Task: estimate the r2SCAN+rVV10 result for C₂₀H₁₆N₁₄Ni in P-1, #2.
Answer: ΔHf 0.15 eV per atom

Q: What does r2SCAN give for Ba2ZnO3 in C2/c?
A: The ΔHf is -2.41 eV per atom.

Q: What does r2SCAN+rVV10 give for La₅Te₅S₂ in C2/m, #12?
A: The ΔHf is -2.04 eV per atom.

Task: estimate the r2SCAN result for ZnMg₂La₃ in Cmmm, #65.
Answer: ΔHf -0.18 eV per atom

Task: estimate the r2SCAN result for Ir₃WV in P-1, #2.
Answer: ΔHf -0.37 eV per atom

Q: What does r2SCAN give for Li₄SeS in I4₁/amd, #141?
A: The ΔHf is -1.46 eV per atom.

Q: What does r2SCAN+rVV10 give for CmTe₂O₅Br in I4/mmm, #139?
A: The ΔHf is -1.83 eV per atom.

Task: estimate the r2SCAN result for PuNpK₂N₄ in P2/m, #10.
Answer: ΔHf -1.04 eV per atom

Task: estimate the r2SCAN result for Zr2Rh4In3 in C2/m.
Answer: ΔHf -0.69 eV per atom

Task: estimate the r2SCAN+rVV10 result for C₂₂H₁₈CuLu₂N₂O₁₈ in P-1, #2.
Answer: ΔHf -0.86 eV per atom

Task: estimate the r2SCAN result for Al₄Ga₅Ag in C2/m, #12.
Answer: ΔHf 0.11 eV per atom

Q: What does r2SCAN give for In₅RhMg₂ in Cmcm, #63?
A: The ΔHf is -0.22 eV per atom.

Task: estimate the r2SCAN result for CdAuSb in F-43m, #216.
Answer: ΔHf -0.13 eV per atom

Q: What does r2SCAN+rVV10 give for VFrS₃ in P-1, #2?
A: The ΔHf is -1.16 eV per atom.

Q: What does r2SCAN give for IrPSe in P2₁/c, #14?
A: The ΔHf is -0.73 eV per atom.

Q: What does r2SCAN give for Sc6Ir5Ga in Immm?
A: The ΔHf is -1.04 eV per atom.

Task: estimate the r2SCAN+rVV10 result for CrCuFr₂S₄ in Fddd, #70.
Answer: ΔHf -0.98 eV per atom

Task: estimate the r2SCAN result for RuPdCuGe in F-43m.
Answer: ΔHf -0.17 eV per atom

Q: What does r2SCAN give for Ag₄RhMg₅ in P4/mmm, #123?
A: The ΔHf is -0.28 eV per atom.

Q: What does r2SCAN give for Y4Co3C5 in C2/m?
A: The ΔHf is -0.34 eV per atom.

Task: estimate the r2SCAN result for NbCaF₇ in P2₁/m, #11.
Answer: ΔHf -3.68 eV per atom

Task: estimate the r2SCAN+rVV10 result for ZrH₂I₆ in C2/c, #15.
Answer: ΔHf -0.57 eV per atom

Task: estimate the r2SCAN+rVV10 result for Y₅Sb₂P in Pnma, #62.
Answer: ΔHf -1.23 eV per atom

Task: estimate the r2SCAN+rVV10 result for PdBaTe in P6₃/mmc, #194.
Answer: ΔHf -1.36 eV per atom